When the oxidative attack of H<sub>2</sub>O<sub>2</sub> on the In–P bond of the In(OH)<sub>2</sub>(H<sub>2</sub>O)–PH<sub>2</sub> cluster model of InP in water (3 further explicit waters, etchant at 1 mol/L, multistep oxidation) is calculated with ωB97M-V/SMD//B3LYP-D4 (remark: this method missed its lab check; includes the metal's uptake of water; the metal may hold too few waters), the Gibbs energy of the reactant complex relative to the separated reactants (25 °C) is -15.0 kJ/mol, the Gibbs energy of the first intermediate relative to the separated reactants (with the bond whole and no new group other than water on the metal after the oxidant has split, 25 °C) is -289.5 kJ/mol, the Gibbs energy of the second intermediate relative to the separated reactants (with the bond whole and no new group other than water on the metal after the oxidant has split, 25 °C) is -322.7 kJ/mol, the Gibbs energy of the third transition state relative to the separated reactants (In-O forms, 25 °C) is -304.4 kJ/mol, the Gibbs energy of the third intermediate relative to the separated reactants (with the bond whole and a new group other than water on the metal after the oxidant has split, 25 °C) is -323.3 kJ/mol and the Gibbs energy of the fourth transition state relative to the separated reactants (In-O forms, 25 °C) is -303.2 kJ/mol.
We ran ωB97M-V/C-PCM//B3LYP-D4 on the aqueous cleavage of the Si-N bond of Si(NH2)2(OH)-NHSiH3 (a cluster model of silicon nitride) by H2O2 (keeping its O-O bond) (3 further explicit waters, etchant at 1 mol/L, associative path) (remark: this method missed its lab check) and found that its Gibbs energy of the reactant complex relative to the separated reactants (25 °C) is 16.4 kJ/mol, its Gibbs energy of the first transition state relative to the separated reactants (Si-O forms, 25 °C) is 62.9 kJ/mol, its Gibbs energy of the first intermediate relative to the separated reactants (adduct, 25 °C) is -0.4 kJ/mol, its Gibbs energy of the second intermediate relative to the separated reactants (adduct, 25 °C) is 30.5 kJ/mol, its Gibbs energy of the third transition state relative to the separated reactants (H transfer, 25 °C) is 43.2 kJ/mol and its Gibbs energy of the third intermediate relative to the separated reactants (adduct, 25 °C) is 32.5 kJ/mol.
When the aqueous oxidation of the Si-Si bond of SiH(OSiH3)2-SiH3 (a cluster model of silicon's native oxide) by peracetic acid (3 further explicit waters, etchant at 1 mol/L, multistep oxidation) is calculated with LC-ωPBE-D3(BJ)/SMD//B3LYP-D4 (remark: this method missed its lab check), the Gibbs energy of the reactant complex relative to the separated reactants (25 °C) is 27.9 kJ/mol, the Gibbs energy of the first transition state relative to the separated reactants (Si-O forms and 2 H transfers, 25 °C) is 64.6 kJ/mol, the Gibbs energy of the intermediate relative to the separated reactants (adduct, 25 °C) is 66.9 kJ/mol, the Gibbs energy of the second transition state relative to the separated reactants (Si-O forms, Si-Si breaks, O-O breaks and 2 H transfers, 25 °C) is 97.7 kJ/mol and the Gibbs energy of the product complex relative to the separated reactants (25 °C) is -521.7 kJ/mol.
When the Si–N bond-breaking reaction between NH<sub>2</sub>O⁻ and a cluster mimicking silicon nitride (Si(OH)<sub>3</sub>-NH<sub>2</sub>) under aqueous conditions (3 further explicit waters, etchant at 1 mol/L, associative path) is calculated with r2SCAN-D4/SMD//B3LYP-D4 (remark: this method missed its lab check), the Gibbs energy of the reactant complex relative to the separated reactants (25 °C) is -24.3 kJ/mol, the Gibbs energy of the first transition state relative to the separated reactants (Si-O forms, 25 °C) is 13.7 kJ/mol, the Gibbs energy of the first intermediate relative to the separated reactants (adduct, 25 °C) is 7.7 kJ/mol, the Gibbs energy of the second transition state relative to the separated reactants (H transfer, 25 °C) is 14.9 kJ/mol, the Gibbs energy of the second intermediate relative to the separated reactants (adduct, 25 °C) is -3.6 kJ/mol and the Gibbs energy of the third transition state relative to the separated reactants (H transfer, 25 °C) is -4.5 kJ/mol.
When Si-Si scission by HF<sub>2</sub>⁻(aq) (Si model cluster: Si(SiH<sub>3</sub>)<sub>2</sub>(OH)-SiH<sub>3</sub>) (no further explicit waters, etchant at 1 mol/L, associative path) is calculated with ωB97M-V/SMD//B3LYP-D4 (remark: this method missed its lab check; with so few waters the separated reactants lie too high, so the etchant seems too reactive), the Gibbs energy of the reactant complex relative to the separated reactants (25 °C) is 4.2 kJ/mol, the Gibbs energy of the first transition state relative to the separated reactants (Si-F forms and H transfer, 25 °C) is 54.8 kJ/mol, the Gibbs energy of the intermediate relative to the separated reactants (adduct, 25 °C) is 18.8 kJ/mol, the Gibbs energy of the second transition state relative to the separated reactants (Si-Si breaks and 2 H transfers, 25 °C) is 60.2 kJ/mol and the Gibbs energy of the product complex relative to the separated reactants (25 °C) is -113.2 kJ/mol.
We ran ωB97M-V/C-PCM//B3LYP-D4 on Si–O bond cleavage in SiF<sub>3</sub>-OSiH<sub>3</sub> (SiO<sub>2</sub> cluster model) by two HF molecules in aqueous solution (3 further explicit waters, etchant at 1 mol/L, its parts already together, associative path) (remark: this method missed its lab check) and found that its Gibbs energy of the reactant complex relative to the separated reactants (25 °C) is 31.2 kJ/mol, its Gibbs energy of the first transition state relative to the separated reactants (Si-F forms and H transfer, 25 °C) is 37.1 kJ/mol, its Gibbs energy of the first intermediate relative to the separated reactants (adduct, 25 °C) is 27.1 kJ/mol, its Gibbs energy of the second transition state relative to the separated reactants (Si-F forms and 2 H transfers, 25 °C) is 51.3 kJ/mol, its Gibbs energy of the second intermediate relative to the separated reactants (adduct, 25 °C) is 10.6 kJ/mol and its Gibbs energy of the third transition state relative to the separated reactants (Si-O breaks and H transfer, 25 °C) is 28.6 kJ/mol.
We ran ωB97M-V/SMD//B3LYP-D4 on F⁻-induced Si–H bond scission in the SiGe model cluster Si(GeH<sub>3</sub>)F<sub>2</sub>–H in water (3 further explicit waters, etchant at 1 mol/L, associative path) (remark: this method missed its lab check) and found that its Gibbs energy of the reactant complex relative to the separated reactants (25 °C) is 41.5 kJ/mol, its Gibbs energy of the first intermediate relative to the separated reactants (adduct, 25 °C) is -12.8 kJ/mol, its Gibbs energy of the second transition state relative to the separated reactants (Si-O forms and Si-F breaks, 25 °C) is 49.5 kJ/mol, its Gibbs energy of the second intermediate relative to the separated reactants (adduct, 25 °C) is 25.1 kJ/mol, its Gibbs energy of the third transition state relative to the separated reactants (Si-F forms, 25 °C) is 58.1 kJ/mol and its Gibbs energy of the third intermediate relative to the separated reactants (adduct, 25 °C) is 10.5 kJ/mol.
We ran r2SCAN-D4/SMD//B3LYP-D4 on the aqueous cleavage of the Si-O bond of Si(CH3)-O at a corner of the cage Si4O6, whose other corners bear H (a cluster model of a low-k organosilicate) by water (helped by H3PO4) (3 further explicit waters, etchant at 1 mol/L, direct path with no adduct) (remark: this method missed its lab check) and found that its Gibbs energy of the reactant complex relative to the separated reactants (25 °C) is 20.5 kJ/mol, its Gibbs energy of the transition state relative to the separated reactants (Si-O forms, Si-O breaks and 4 H transfers, 25 °C) is 67.3 kJ/mol and its Gibbs energy of the product complex relative to the separated reactants (25 °C) is -48.7 kJ/mol.